Calculated properties

- surface step CO₂(ads) → CO(ads) + O(ads) on CsCl-structured RuSi(110) with mixed Ru/Si termination: r2SCAN+rVV10//rev-vdW-DF2 (remark: the same calculation in rev-vdW-DF2 missed its lab check) activation energy from the adsorbed reactant 0.27 eV, energy of the activated complex relative to the reactant in the gas phase 0.04 eV
- elementary step CH₂OH* → CH₂* + OH* on TiN(100) with mixed N/Ti termination: rev-vdW-DF2 (remark: this method missed its lab check) activation energy from the adsorbed reactant 0.79 eV
- CH₃C(CH₂)NCH_ads → CH₃C(CH)NCH_ads + H_ads on silicon-terminated CoSi₂(111): optB88-vdW//rev-vdW-DF2 (remark: the same calculation in rev-vdW-DF2 missed its lab check) activation energy from the adsorbed reactant 0.51 eV
- dissociation of adsorbed Ta(HI)(NH)I₂ to adsorbed Ta(NH)I₂ and HI on N-terminated ε-TaN(101̄1): r2SCAN+rVV10//rev-vdW-DF2 (remark: the same calculation in rev-vdW-DF2 missed its lab check; only an estimate, as no saddle converged) activation energy from the adsorbed reactant 0.11 eV